First-principles data

compound  symmetry  functional  result
monoclinic intermetallic HfTaPt4  C2/m  r2SCAN meta-GGA  46 component of the elastic stiffness tensor in Voigt notation -18.2 GPa
tetragonal strontium manganese cobalt phosphide SrMnCoP2  I-4m2  r2SCAN meta-GGA  11 component of the elastic stiffness tensor in Voigt notation 154 GPa; 12 component of the elastic stiffness tensor in Voigt notation 22.8 GPa; 13 component of the elastic stiffness tensor in Voigt notation 38.1 GPa; 33 component of the elastic stiffness tensor in Voigt notation 93.2 GPa; 44 component of the elastic stiffness tensor in Voigt notation 35.5 GPa; 66 component of the elastic stiffness tensor in Voigt notation 62.3 GPa
La2YCu6  P6/mmm  r2SCAN meta-GGA  11 component of the elastic stiffness tensor in Voigt notation 119 GPa; 12 component of the elastic stiffness tensor in Voigt notation 84.8 GPa; 13 component of the elastic stiffness tensor in Voigt notation 54.0 GPa; 33 component of the elastic stiffness tensor in Voigt notation 85.9 GPa; 44 component of the elastic stiffness tensor in Voigt notation 18.3 GPa
WOI2Br2  C2/m  r2SCAN+rVV10  44 component of the elastic stiffness tensor in Voigt notation 7.2 GPa; 55 component of the elastic stiffness tensor in Voigt notation 8.8 GPa; 66 component of the elastic stiffness tensor in Voigt notation 9.0 GPa; 15 component of the elastic stiffness tensor in Voigt notation -0.1 GPa; 25 component of the elastic stiffness tensor in Voigt notation 0.8 GPa; 35 component of the elastic stiffness tensor in Voigt notation -1.5 GPa
orthorhombic intermetallic BaMg10Al2  Fmmm  r2SCAN meta-GGA  11 component of the elastic stiffness tensor in Voigt notation 68.0 GPa; 12 component of the elastic stiffness tensor in Voigt notation 24.1 GPa; 13 component of the elastic stiffness tensor in Voigt notation 21.6 GPa; 22 component of the elastic stiffness tensor in Voigt notation 70.3 GPa; 23 component of the elastic stiffness tensor in Voigt notation 23.3 GPa; 33 component of the elastic stiffness tensor in Voigt notation 78.7 GPa
monoclinic rhodium platinum boride RhPt3B2  Pm  r2SCAN meta-GGA  11 component of the elastic stiffness tensor in Voigt notation 283 GPa; 12 component of the elastic stiffness tensor in Voigt notation 212 GPa; 13 component of the elastic stiffness tensor in Voigt notation 257 GPa; 22 component of the elastic stiffness tensor in Voigt notation 323 GPa; 23 component of the elastic stiffness tensor in Voigt notation 189 GPa; 33 component of the elastic stiffness tensor in Voigt notation 305 GPa
GdNi  Cmcm  r2SCAN meta-GGA  44 component of the elastic stiffness tensor in Voigt notation 32.2 GPa; 55 component of the elastic stiffness tensor in Voigt notation 23.7 GPa; 66 component of the elastic stiffness tensor in Voigt notation 23.4 GPa
triclinic C20H12N2O4Pb  P-1  r2SCAN+rVV10  11 component of the elastic stiffness tensor in Voigt notation 22.5 GPa; 12 component of the elastic stiffness tensor in Voigt notation 14.9 GPa; 13 component of the elastic stiffness tensor in Voigt notation 5.1 GPa; 22 component of the elastic stiffness tensor in Voigt notation 46.0 GPa; 23 component of the elastic stiffness tensor in Voigt notation 11.9 GPa; 33 component of the elastic stiffness tensor in Voigt notation 26.0 GPa
tetragonal intermetallic Er2Cu2In  P4/mbm  r2SCAN meta-GGA  11 component of the elastic stiffness tensor in Voigt notation 128 GPa; 12 component of the elastic stiffness tensor in Voigt notation 60.7 GPa; 13 component of the elastic stiffness tensor in Voigt notation 63.4 GPa; 33 component of the elastic stiffness tensor in Voigt notation 109 GPa; 44 component of the elastic stiffness tensor in Voigt notation 48.2 GPa; 66 component of the elastic stiffness tensor in Voigt notation 35.6 GPa
monoclinic Ba2GeAs2  P2_1/c  r2SCAN+rVV10  46 component of the elastic stiffness tensor in Voigt notation -5.3 GPa
rhombohedral intermetallic SrAu6Ga  R-3m  r2SCAN meta-GGA  11 component of the elastic stiffness tensor in Voigt notation 145 GPa; 12 component of the elastic stiffness tensor in Voigt notation 82.0 GPa; 13 component of the elastic stiffness tensor in Voigt notation 64.4 GPa; 33 component of the elastic stiffness tensor in Voigt notation 120 GPa; 44 component of the elastic stiffness tensor in Voigt notation 3.6 GPa; 14 component of the elastic stiffness tensor in Voigt notation -3.6 GPa
rhombohedral KTe3O6F  R-3  r2SCAN meta-GGA  11 component of the elastic stiffness tensor in Voigt notation 92.7 GPa; 12 component of the elastic stiffness tensor in Voigt notation 38.1 GPa; 13 component of the elastic stiffness tensor in Voigt notation 18.3 GPa; 33 component of the elastic stiffness tensor in Voigt notation 30.8 GPa; 44 component of the elastic stiffness tensor in Voigt notation 9.8 GPa; 14 component of the elastic stiffness tensor in Voigt notation 2.3 GPa